Computed values

Compound  Space group  System  Theory  Remark  Shortest distance from La to its first shell of neighbours [Å]
orthorhombic La₄RhAg₃  Pmm2  (100)-plane biaxial strain: -2.25%  r2SCAN  doubtful  2.563